{"formula": "Al2CuAgTe4", "sg": "I-4", "xc": "r2SCAN+rVV10", "calculated E_g^dir [eV]": 1.59, "calculated band gap in the presence of spin-orbit coupling [eV]": 1.45}